Computed values

Compound; Symmetry; Case; Method; Thermoelectric power for 10²¹ electrons/cm³ at 600 K assuming a constant relaxation time [μV K⁻¹]; Seebeck coefficient at 600 K and a hole concentration of 10²¹ cm⁻³ in the constant relaxation time approximation [μV K⁻¹]
Li3ScTi4Co2Ni3Ge5; C2; temperature: 600, doping: 21; a constant relaxation time in r2SCAN with spin-orbit coupling; -149; 234